DFT results

L10 FeNi (P4/mmm)
functional: LDA
remark: doubtful: it includes the strain energy of another functional's geometry
enthalpy of mixing ΔH_mix with respect to pure Fm-3m nickel and Fm-3m iron: -97.50 meV/atom